Computed values

Crystal & Case & Method & Remark & E$_{B}$(Hf 4f7/2) (adsorbate-free surface E$_{vac}$ = 0, calibrated to one experimental line) [eV] \\
\hline
clean (-111) face of HfO$_{2}$ in the monoclinic phase & surface Hf atom (bonded to 6 O, and to S of the adsorbate; 1.1 Å below the adsorbate-free surface's top heavy atom) beside intact adsorbed EtSH, coverage 0.76 per nm² & PBEsol ΔSCF on r2SCAN+rVV10 geometries & its lab check passed, but had no case like this; its calibration, in a metal, may not carry over; at best metastable, as a reacted form is lower; less sure for a transition metal in a compound & 21.38 \\